Computed values

| formula | system | theory | remark | result |
|---|---|---|---|---|
| reaction of the silicon oxynitride model cluster Si(OSiH<sub>3</sub>)<sub>2</sub>(NH<sub>2</sub>)-NHSiH<sub>3</sub> with aqueous HF<sub>2</sub>⁻ to break the Si–N bond | 3 added explicit waters, c(etchant) = 1 mol/L, along the associative path | LC-ωPBE-D3(BJ)/SMD//B3LYP-D4 | this method missed its lab check | Gibbs energy of the reactant complex relative to the separated reactants (25 °C) 32.5 kJ/mol; Gibbs energy of the first transition state relative to the separated reactants (Si-F forms, 25 °C) 42.8 kJ/mol; Gibbs energy of the first intermediate relative to the separated reactants (adduct, 25 °C) -18.5 kJ/mol; Gibbs energy of the second transition state relative to the separated reactants (Si-F forms, 25 °C) 16.7 kJ/mol; Gibbs energy of the second intermediate relative to the separated reactants (adduct, 25 °C) -19.7 kJ/mol; Gibbs energy of the third transition state relative to the separated reactants (H transfer, 25 °C) 9.3 kJ/mol |
| attack of H<sub>2</sub>O<sub>2</sub> on the oxidized zirconium nitride surface model ZrF<sub>3</sub>-NHZr(OH)<sub>3</sub> in water that cleaves Zr–N and leaves O–O intact | 1 M etchant, 3 more waters treated explicitly, bond from the metal to the incoming group forms first | ωB97M-V/SMD//B3LYP-D4 | this method missed its lab check; includes the metal's uptake of water; the metal may hold too few waters; forms with a further bridge, which can be much lower, were left out | Gibbs energy of the reactant complex relative to the separated reactants (25 °C) -156.9 kJ/mol; Gibbs energy of the first transition state relative to the separated reactants (Zr-O forms, 25 °C) -127.2 kJ/mol; Gibbs energy of the first intermediate relative to the separated reactants (with the bond whole and a new group other than water on the metal, 25 °C) -144.2 kJ/mol; Gibbs energy of the second intermediate relative to the separated reactants (with the bond whole and a new group other than water on the metal, 25 °C) -168.0 kJ/mol; Gibbs energy of the third transition state relative to the separated reactants (Zr-O forms and Zr-N breaks, 25 °C) -115.1 kJ/mol; Gibbs energy of the product complex relative to the separated reactants (25 °C) -199.5 kJ/mol |
| aqueous Y-O scission with HCl as the etching species (Y(OH)<sub>2</sub>(H<sub>2</sub>O)-OY(OH)<sub>2</sub>(H<sub>2</sub>O) cluster for Y<sub>2</sub>O<sub>3</sub>) | pathway with the new ligand coordinating to the metal first, 3 additional explicit waters, preformed etchant complex at 1 mol/L | PBE0-D3(BJ)/SMD//B3LYP-D4 | this method missed its lab check; includes the metal's uptake of water; the metal may hold too few waters; forms with a further bridge, which can be much lower, were left out | Gibbs energy of the reactant complex relative to the separated reactants (25 °C) -119.2 kJ/mol; Gibbs energy of the first transition state relative to the separated reactants (Y-Cl forms, 25 °C) -94.6 kJ/mol; Gibbs energy of the intermediate relative to the separated reactants (with the bond whole and a new group other than water on the metal, 25 °C) -111.0 kJ/mol; Gibbs energy of the second transition state relative to the separated reactants (Y-O breaks, 25 °C) -71.6 kJ/mol; Gibbs energy of the product complex relative to the separated reactants (25 °C) -80.8 kJ/mol |
| aqueous In-As scission with HBr as the etching species (InCl<sub>2</sub>(H<sub>2</sub>O)-AsH<sub>2</sub> cluster for InAs) | pathway with the new ligand coordinating to the metal first, 3 additional explicit waters, preformed etchant complex at 1 mol/L | PBE0-D3(BJ)/SMD//B3LYP-D4 | this method missed its lab check; includes the metal's uptake of water; the metal may hold too few waters | Gibbs energy of the reactant complex relative to the separated reactants (25 °C) 11.6 kJ/mol; Gibbs energy of the first transition state relative to the separated reactants (In-Br forms, 25 °C) 25.9 kJ/mol; Gibbs energy of the first intermediate relative to the separated reactants (with the bond whole and a new group other than water on the metal, 25 °C) -21.2 kJ/mol; Gibbs energy of the second transition state relative to the separated reactants (H transfer, 25 °C) 25.0 kJ/mol; Gibbs energy of the second intermediate relative to the separated reactants (with the bond whole and a new group other than water on the metal, 25 °C) 5.4 kJ/mol; Gibbs energy of the third transition state relative to the separated reactants (In-As breaks, 25 °C) 17.1 kJ/mol |
| rupture of the boron–oxygen bond of B(OH)F–OSi(OH)<sub>3</sub>, a molecular model of borosilicate glass, through H<sub>3</sub>O⁺-mediated acid hydrolysis in water | 3 added explicit waters, c(etchant) = 1 mol/L, along the associative path | r²SCAN-D4/SMD//B3LYP-D4 | this method missed its lab check; probably too high, as the hydronium must stay beside the bond | Gibbs energy of the reactant complex relative to the separated reactants (25 °C) 22.1 kJ/mol; Gibbs energy of the first transition state relative to the separated reactants (B-O forms, 25 °C) 40.4 kJ/mol; Gibbs energy of the first intermediate relative to the separated reactants (adduct, 25 °C) 23.8 kJ/mol; Gibbs energy of the second transition state relative to the separated reactants (2 H transfers, 25 °C) 40.2 kJ/mol; Gibbs energy of the second intermediate relative to the separated reactants (adduct, 25 °C) 39.9 kJ/mol; Gibbs energy of the third transition state relative to the separated reactants (B-O breaks, 25 °C) 53.0 kJ/mol |
| the aqueous cleavage of the Ge-Si bond of Ge(GeH3)2(OH)-SiH3 (a cluster model of SiGe) by water | 3 further explicit waters, in pure water, direct path with no adduct | ωB97M-V/SMD//B3LYP-D4 | this method missed its lab check | Gibbs energy of the reactant complex relative to the separated reactants (25 °C) 15.6 kJ/mol; Gibbs energy of the transition state relative to the separated reactants (Ge-O forms, Ge-Si breaks and H transfer, 25 °C) 167.1 kJ/mol; Gibbs energy of the product complex relative to the separated reactants (25 °C) -2.7 kJ/mol |
| Si-H bond cleavage in SiH<sub>2</sub>(GeH<sub>3</sub>)-H (SiGe cluster model) by aqueous OH⁻ | 3 added explicit waters, c(etchant) = 1 mol/L, along the associative path | ωB97M-V/C-PCM//B3LYP-D4 | this method missed its lab check | Gibbs energy of the reactant complex relative to the separated reactants (25 °C) 39.7 kJ/mol; Gibbs energy of the first transition state relative to the separated reactants (Si-O forms, 25 °C) 46.1 kJ/mol; Gibbs energy of the first intermediate relative to the separated reactants (adduct, 25 °C) 10.4 kJ/mol; Gibbs energy of the second transition state relative to the separated reactants (Si-H breaks, 25 °C) 65.2 kJ/mol; Gibbs energy of the second intermediate relative to the separated reactants (with the bond broken and a new group on the center, 25 °C) 52.0 kJ/mol; Gibbs energy of the product complex relative to the separated reactants (25 °C) -64.1 kJ/mol |
| the aqueous cleavage of the Si-N bond of Si(NH2)3-NHSiH3 (a cluster model of silicon nitride) by water (helped by NH3) | 3 further explicit waters, etchant at 1 mol/L, associative path | LC-ωPBE-D3(BJ)/SMD//B3LYP-D4 | this method missed its lab check | Gibbs energy of the reactant complex relative to the separated reactants (25 °C) 14.9 kJ/mol; Gibbs energy of the intermediate relative to the separated reactants (adduct, 25 °C) 65.6 kJ/mol; Gibbs energy of the second transition state relative to the separated reactants (Si-N breaks and H transfer, 25 °C) 58.2 kJ/mol; Gibbs energy of the product complex relative to the separated reactants (25 °C) -34.4 kJ/mol |
| the aqueous cleavage of the Si-O bond of Si(CH3)3-OSi(OH)3 (a cluster model of a silylated oxide or low-k film) by HF with H3O⁺ | 3 further explicit waters, etchant at 1 mol/L, its parts already together, direct path with no adduct | PBE0-D3(BJ)/SMD//B3LYP-D4 | this method missed its lab check | Gibbs energy of the reactant complex relative to the separated reactants (25 °C) 18.3 kJ/mol; Gibbs energy of the transition state relative to the separated reactants (Si-F forms, Si-O breaks and 3 H transfers, 25 °C) 99.9 kJ/mol; Gibbs energy of the product complex relative to the separated reactants (25 °C) 11.2 kJ/mol |
| aqueous HO<sub>2</sub>⁻ etch step that breaks the Ge-Si bond of the SiGe model cluster Ge(SiH<sub>3</sub>)(OH)<sub>2</sub>-SiH<sub>3</sub> but not the etchant's O-O bond | 3 added explicit waters, c(etchant) = 1 mol/L, along the associative path | r²SCAN-D4/SMD//B3LYP-D4 | this method missed its lab check | Gibbs energy of the reactant complex relative to the separated reactants (25 °C) -2.3 kJ/mol; Gibbs energy of the intermediate relative to the separated reactants (adduct, 25 °C) 6.8 kJ/mol; Gibbs energy of the second transition state relative to the separated reactants (Ge-Si breaks and H transfer, 25 °C) 75.7 kJ/mol; Gibbs energy of the product complex relative to the separated reactants (25 °C) -17.6 kJ/mol |
| the aqueous cleavage of the Si-O bond of Si(OSiH3)(OH)2-OSiH3 (a cluster model of SiO2) by water (helped by H2PO4⁻) | 3 further explicit waters, etchant at 1 mol/L, associative path | PBE0-D3(BJ)/SMD//B3LYP-D4 | this method missed its lab check | Gibbs energy of the reactant complex relative to the separated reactants (25 °C) 5.1 kJ/mol; Gibbs energy of the first transition state relative to the separated reactants (Si-O forms, 25 °C) 60.1 kJ/mol; Gibbs energy of the first intermediate relative to the separated reactants (adduct, 25 °C) 47.3 kJ/mol; Gibbs energy of the second intermediate relative to the separated reactants (adduct, 25 °C) 51.6 kJ/mol; Gibbs energy of the third transition state relative to the separated reactants (Si-O breaks and H transfer, 25 °C) 56.8 kJ/mol; Gibbs energy of the product complex relative to the separated reactants (25 °C) 18.0 kJ/mol |
| Ge–Ge bond scission by H<sub>2</sub>F<sub>3</sub>⁻ in water for the germanium model cluster Ge(GeH<sub>3</sub>)(OH)<sub>2</sub>–GeH<sub>3</sub> | 3 added explicit waters, c(etchant) = 1 mol/L, along the associative path | LC-ωPBE-D3(BJ)/SMD//B3LYP-D4 | this method missed its lab check | Gibbs energy of the reactant complex relative to the separated reactants (25 °C) 29.9 kJ/mol; Gibbs energy of the first transition state relative to the separated reactants (Ge-F forms, 25 °C) 56.0 kJ/mol; Gibbs energy of the first intermediate relative to the separated reactants (adduct, 25 °C) 48.0 kJ/mol; Gibbs energy of the second transition state relative to the separated reactants (Ge-Ge breaks, 25 °C) 138.8 kJ/mol; Gibbs energy of the second intermediate relative to the separated reactants (with the bond broken and a new group on the center, 25 °C) 129.6 kJ/mol; Gibbs energy of the third transition state relative to the separated reactants (2 H transfers, 25 °C) 133.1 kJ/mol |